First-principles data

crystal; space group; theory; calculated electronic band gap [eV]
MgPdF4; I4/mcm, tetragonal; HSE06; 3.21
TlPb2Nb3O10; Pmc21; DD-r²SCANH with spin-orbit coupling; 3.27